{"compound": "orthorhombic Al₂AsGa₂N₂P", "space_group": "Fmm2", "method": "DFT-LDA", "remark": "doubtful: it includes the strain energy of another functional's geometry", "energy of mixing from Ga4N2PAs and Al4N2PAs in the I-42m structure [meV/atom]": -4.962}